We ran r²SCAN+rVV10 on a substrate-free HfO2 film 8 cation layers thick, cut parallel to the (001) plane of the tetragonal P42/nmc crystal (indices defined for lattice constants 3.6, 3.6, 5.2 Å, nothing adsorbed) (remark: not checked against measurements) and found that its ⟨dM–O⟩ for surface μ_2-O is 2.01 Å, its avg. Bader charge of surface O (CN = 2) is -1.26 e, its ⟨dM–O⟩ for surface μ_3-O is 2.12 Å and its avg. Bader charge of surface O (CN = 3) is -1.32 e.
When the C–F complex (C_i–F_i) in diamond cubic silicon (charge 0, spin 1/2, about Cs symmetry, nucleus: Si with 1 C at 1.87 Å and 3 Si at 2.32 to 2.47 Å, 1.87 Å from the atom with the most spin) is calculated with hybrid DFT (HSE06) (remark: sensitive to the k-mesh; the isotropic part lacks core polarization), the ²⁹Si isotropic hyperfine coupling constant is 30.3 MHz and the axial spin-dipolar term b of the ²⁹Si A-tensor (A∥ = a_iso + 2b) is 0.54 MHz.
We ran harmonic transition-state theory on r²SCAN+rVV10//rev-vdW-DF2 on the reaction SiCl2N(CH3)2* → N(CH3)2* + SiCl2* on Ru/Si-terminated CsCl-type RuSi(110) (remark: the same calculation in rev-vdW-DF2 missed its lab check on barriers) and found that its log10(kf/s⁻¹) at 200 °C is 1.9, its log10(kf/s⁻¹) at 300 °C is 4.1, its log10(kf/s⁻¹) at 400 °C is 5.5 and its log10 kb (s⁻¹ per site, unit coverages) at 300 °C is 9.9.
We ran r²SCAN on r²SCAN+rVV10 geometries on an O atom (in C8H8O2Ru; bonded to C; accepting an H bond from O; one of 2 alike) of the adsorbed product of the step Ru(chd)(CO)3 → Ru(chd)(CO)2* + CO (chd = 1,3-cyclohexadiene) on hydroxylated α-cristobalite SiO2(101) (single silanols, 4.9 OH/nm²) (areal coverage of 0.61 per square nanometer) (remark: the product may have lower forms) and found that its ground-state QTAIM charge of O is -1.20 e, its Q_Bader of O (final state, incl. core-hole charge) is -0.71 e, its Bader electrons gained by the adsorbate upon core-hole creation (overestimates the charge transfer) is 0.08 and its range (max − min) of O 1s shifts over like atoms in the initial-state approximation is 0.25 eV.